Formula; Symmetry; Case; measured; Theory; Result
InGa3P3Sb; R3m; -; -; DFT (PBEsol); bulk modulus 68 GPa
monoclinic AsBi2Mg2P; C2, no. 5; -; -; SCAN+rVV10; mean electron mass 0.16 electron masses
K2Ag2TiSe4; C222; -; -; DFT (PBEsol); theoretical smallest direct gap 1.368 eV
triclinic Mo8NbTaW2; P-1, no. 2; -; -; PET-OMAD-S (machine-learned potential); "shear modulus (Hill average) 91.87 GPa; Young's modulus (Hill average) 245.6 GPa; highest zone-centre vibration of the computed cell 261.2 cm⁻¹; energy of mixing from NbWMo4 and TaWMo4 in the C2/m structure 0.434 meV/atom; Poisson's ratio (Hill average) 0.337; longitudinal speed of sound in a polycrystal 5.486 km/s"
TaNbWMo; P4mm; -; -; SevenNet-0 (machine-learned potential); energy of formation -0.22 eV per atom
triclinic AlCu2S3ScSe; P1, no. 1; -; -; DFT (PBEsol); "shear modulus (Hill average) 19.17 GPa; Young's modulus (Hill average) 52.26 GPa; Poisson's ratio (Hill average) 0.363; longitudinal speed of sound in a polycrystal 4.753 km/s; transverse speed of sound in a polycrystal 2.205 km/s"
orthorhombic Bi2GeO5; Cmc21, no. 36; (100)-plane biaxial strain: -0.75%; Bi2GeO5 (orthorhombic, Cmc21): optical gap 3.35 eV (powder, nanostructure, from absorption edge near 370 nm, nanosheet microflowers, UV-vis diffuse reflectance); HSE06 hybrid DFT; theoretical smallest direct gap 3.932 eV
TiNi2In; Fm-3m; -; -; HSE06 hybrid DFT; "density of states within about 0.2 eV of the Fermi level 0.583 states/eV per atom; mean Fermi velocity 4.176 10⁵ m/s"
trigonal LiI (lithium iodide); P-3m1, no. 164; [1-100] axis strained uniaxially by -0.5%; -; rev-vdW-DF2; "energy relative to the unstrained cell 0.032 meV/atom; uniaxial stress, positive in tension -0.059 GPa"
Ti6HfNb2In3; Cmmm; +2.4% biaxial strain in the (001) plane; -; PET-OMat-S (machine-learned potential); lowest optical phonon at the zone centre (negative if imaginary) 39.84 cm⁻¹
orthorhombic ScGe2 (scandium digermanide); Cmcm, no. 63; [001] axis strained uniaxially by +2.4%; -; PET-OMAD-S (machine-learned potential); "energy relative to the unstrained cell 3.792 meV/atom; uniaxial stress, positive in tension 2.915 GPa"
trigonal GeSi2; P-3m1, no. 164; under biaxial strain of +3% in the (0001) plane, other dimensions fixed; -; r2SCAN meta-GGA; "mean distance to the nearest neighbour 2.405 Å; shortest distance from Ge to its first shell of neighbours 2.427 Å; longest distance from Ge to its first shell of neighbours 2.448 Å"
tetragonal Fe6GeTl; P4/mmm, no. 123; -; -; MACE-MPA-0 (machine-learned potential); bulk modulus 146 GPa
rhombohedral C3Nb2Zr2; R3m, no. 160; -; -; PET-OMAD-S (machine-learned potential); "shear modulus (Hill average) 79.33 GPa; Young's modulus (Hill average) 208.3 GPa; elastic constant C11 350.6 GPa; elastic constant C12 103.1 GPa; elastic constant C13 110.5 GPa; elastic constant C33 322.4 GPa"
monoclinic BaO6PdS2; C2/c, no. 15; -; -; MACE-MPA-0 (machine-learned potential); volume 17.7 Å³ per atom
orthorhombic O8Sn3Zr; Pmmm, no. 47; -; -; DFT-LDA; theoretical band gap 1.46 eV
tetragonal Ru3Ti4W; P4/mmm, no. 123; -; -; SevenNet-l3i5 (machine-learned potential); energy of formation -0.60 eV per atom
monoclinic GeKMg3P4Rb; P2, no. 3; -; -; PBEsol+D3(BJ); volume 22.9 Å³ per atom
orthorhombic Al6As3P2Sb; Pmm2, no. 25; -; -; r2SCAN+rVV10; hole mass (harmonic mean over directions) 0.317 m_e
tetragonal CuAlSe2 (copper aluminum selenide); P42/m, no. 84; (001)-plane biaxial strain: +2.25%; unstrained CuAlSe2 (chalcopyrite, I-42d): band gap 2.67 eV; r2SCANh; "theoretical smallest direct gap 3.917 eV; energy relative to the unstrained cell 1.215 meV/atom; mean in-plane stress, positive in tension 0.446 GPa"
zinc orthosilicate-III; Pnma, no. 62; under biaxial strain of +1% in the (010) plane, other dimensions fixed; unstrained Zn2SiO4 (willemite, R-3): band gap 5.4 eV; HSE06 hybrid DFT; theoretical band gap 4.66 eV
V2S3Se; Pm; on the lattice of Mo2S3Se; -; rVV10; theoretical band gap 0.00 eV
trigonal CaCu2Ga2Sc; P-3m1, no. 164; -; -; DFT (PBEsol); "lowest optical phonon at the zone centre (negative if imaginary) 98.78 cm⁻¹; resistivity from phonons at 300 K (in the basal plane) 15.57 μΩ cm; resistivity from phonons at 300 K (along c) 19.55 μΩ cm; electron-phonon coupling constant λ 0.273; electrons' mean free path at 300 K 9.646 nm"
orthorhombic MoPt2Ta4W; Amm2, no. 38; -; -; DFT (PBEsol); lowest optical phonon at the zone centre (negative if imaginary) 61.01 cm⁻¹
rhombohedral AsBaISr; R3m, no. 160; -; -; HSE06 hybrid DFT; "lattice constant a 4.725 Å; lattice constant c 24.33 Å; density 4.519 g/cm³; mean distance to the nearest neighbour 3.265 Å; shortest distance from I to its first shell of neighbours 3.585 Å; longest distance from I to its first shell of neighbours 3.729 Å"
monoclinic Cd2HgMgTe4; Pm, no. 6; -; -; PBE0; "theoretical smallest direct gap 1.924 eV; shear modulus (Hill average) 14.68 GPa; Young's modulus (Hill average) 39.21 GPa; Poisson's ratio (Hill average) 0.335; longitudinal speed of sound in a polycrystal 3.220 km/s; transverse speed of sound in a polycrystal 1.602 km/s"
TaNbP2; Pmm2; +0.75% biaxial strain in the (010) plane; -; r2SCAN meta-GGA; lowest optical phonon at the zone centre (negative if imaginary) 82.63 cm⁻¹
In2TaNbO8; P2; +1.5% biaxial strain in the (010) plane; -; N12-SX; theoretical smallest direct gap 5.154 eV
tetragonal Ni2ScSi2; I4/mmm, no. 139; -; -; r2SCAN meta-GGA; volume 13.7 Å³ per atom
Sr2ZrO3F2; P4/nmm; on the lattice of Sr2TiO3F2; -; HSE06 hybrid DFT; theoretical smallest direct gap 5.938 eV
rhombohedral GaIn4P3Sb2; R3m, no. 160; P = 8 GPa; -; SOGGA11; lowest optical phonon at the zone centre (negative if imaginary) -27.41 cm⁻¹
tetragonal MgSO4 (anhydrous magnesium sulfate); I-4, no. 82; [001] axis strained uniaxially by -0.5%; -; OFR2; "energy relative to the unstrained cell 0.033 meV/atom; uniaxial stress, positive in tension -0.038 GPa"